DFT (r2SCAN) run on intermetallic SrIrIn4 (Pmma, orthorhombic) finished: CIELAB lightness L* = 83, redness (a*) = -2, CIE b* = 3, chroma (C*ab) = 3
DFT (r2SCAN) run on intermetallic CaHg3 (P6_3/mmc, hexagonal) finished: CIELAB lightness L* = 86, redness (a*) = -4, CIE b* = -2, chroma (C*ab) = 4
r2SCAN+rVV10 run on MgSnBi2 (I-42d) finished: CIELAB lightness L* = 68, redness (a*) = -1, CIE b* = -5, chroma (C*ab) = 5
DFT (r2SCAN) run on Mg2Pd3In2 (R-3m) finished: CIELAB lightness L* = 86, redness (a*) = 0.00, CIE b* = 20, chroma (C*ab) = 20
DFT (r2SCAN) run on thorium osmium silicide (ThOs2Si2) (I4/mmm, tetragonal) finished: CIELAB lightness L* = 69, redness (a*) = -3, CIE b* = -1, chroma (C*ab) = 3
DFT (r2SCAN) run on intermetallic SrNi5Sn3 (Cmcm, orthorhombic) finished: CIELAB lightness L* = 77, redness (a*) = 1, CIE b* = 8, chroma (C*ab) = 8
DFT (r2SCAN) run on intermetallic BaAg4Ga2 (Cmmm, orthorhombic) finished: CIELAB lightness L* = 82, redness (a*) = -2, CIE b* = 1, chroma (C*ab) = 2
r2SCAN+rVV10 run on niobium rhodium selenide (Nb2RhSe6) (C2/m, monoclinic) finished: CIELAB lightness L* = 67, redness (a*) = 2, CIE b* = -2, chroma (C*ab) = 3